Calculated properties

cubic BAs (space group F-43m, No. 216), C interstitial by HSE06 hybrid DFT (remark: a lower state may be missing; this method missed its lab check on levels) → zero phonon line (hole capture at charge -1) 1.03 eV, relaxation energy (hole capture at charge -1) 0.25 eV, mean phonon energy (hole capture at charge -1) 44 meV, lower bound on the Huang Rhys factor (hole capture at charge -1) 5.8, classical barrier to nonradiative capture (hole capture at charge -1) 0.59 eV, emission peak if radiative (hole capture at charge -1) 0.78 eV
single In dopant replacing a host atom 3.7 Å under the Rh(100) surface by BEEF-vdW on rescaled rev-vdW-DF2 geometries (remark: the same calculation in rev-vdW-DF2 missed its lab check on pure metals) → substitution energy (In taken from gaseous InH3 minus 3/2 H2, Rh returned to solid Rh) -2.25 eV